Computed values

[PBE0] monoclinic HfO2 (P21/c), Si on Hf's site next to a vacancy of Hf (remark: the host may rearrange around Si_Hf–v_Hf(0); Si_Hf–v_Hf can rearrange into a lower defect; the host may rearrange around v_Hf(0)): Eb ((Si_Hf–v_Hf)^{0} from Si_Hf^{0} + v_Hf^{0}, energy released on pairing) = 1.03 eV